Formula, Space group, System, Theory, −ΔE_rxn for H₂O uptake [eV per molecule], H₂O uptake by weight in the first reaction step [%]
La6MoO12, R-3, species: H2O, DFT (r2SCAN), 1.33, 3.2
Mg3NiO4, Pm-3m, species: H2O, r²SCAN+U, 0.89, 24.6